First-principles data

Q: What does DFT-LDA give for orthorhombic HfTiSiGeO8 [Imm2]?
A: The average electron effective mass is 0.92 m0.